DFT results

formula  symmetry  case  functional  remark  result
Pb4O2SBr2  C2/m, #12  -  r2SCAN+rVV10  -  mean spacing of the layers 7.207 Å
Sc4RhPd3 (110)  P4/mmm, #123  11.3 Å film  mBEEF  -  work function 3.8 eV
Au3Sb2 (11-20)  R-3m, #166  5.9 Å film  r2SCAN  -  density of states within about 0.2 eV of the Fermi level 0.462 states/eV per atom
MnPt6Zn5 (010)  Cmmm, #65  12.0 Å film  HSE06  not the ground state; doubtful: it includes the strain energy of another functional's geometry  surface energy 1.7 J/m2
Ba3LaFe2O9  P-3m1, #164  neutral barium vacancy defect (9-fold site), 30-atom cell, from the pure elements  PBEsol  -  formation energy 7.2 eV
Ta4Rh  -  (110) film, about 10 Å thick ({310} on the underlying cubic axes), with V for the outermost Ta  PBEsol  -  density of states within about 0.2 eV of the Fermi level 1.312 states/eV per atom; spin polarisation near the Fermi level 19.57 %; largest spin moment on one atom 1.643 μB
FeNi2  Cmcm  (001) surface, 8.7 Å film  r2SCAN  -  work function 4.7 eV
Pd3Au  I4/mmm  -  HSE06  doubtful: it includes the strain energy of another functional's geometry  formation energy -0.1 eV/atom
LiC2HO2  P-1  (010) surface, 14.1 Å film  LDA  doubtful: the result may owe much to the strain of another method's geometry  theoretical smallest direct gap 2.947 eV
Pt3Bi2Se2  I2_13, #199  tellurium at the selenium position, 1 in 8  r2SCAN  -  density of states within about 0.4 eV of the Fermi level 0.256 states/eV per atom
Ba4Cu4Co2O4Se3S  Amm2, #38  -  r2SCAN  -  largest spin moment on one atom 2.490 μB
ZrP2O6F2  -  neutral fluorine vacancy defect in a sheet, 33-atom cell  PBEsol  -  net spin moment of the cell 1 μB; largest spin moment on one atom 0.146 μB
Ti4VPd3 (110)  P4/mmm, #123  6.1 Å film  r2SCAN  -  mean distance to the nearest neighbour 2.617 Å; distance between the film's outermost nuclei 4.344 Å; shortest distance between two atoms 2.515 Å
Zn5SSe2Te2  Cm  -  Stillinger-Weber (force field)  -  bulk modulus 82 GPa
Hf2TaS5Te  P1  Se substituting for S (site 2 of 5), 1 in 20  HSE06+D3(BJ)  doubtful: the cells may differ in a second way, such as a distortion that only some of them made, so their differences needn't come from the stated change  density of states within about 0.4 eV of the Fermi level 0.189 states/eV per atom
LaPt2Ge (100)  Cmcm, #63  10.2 Å film  r2SCAN+rVV10  -  density of states within about 0.2 eV of the Fermi level 0.522 states/eV per atom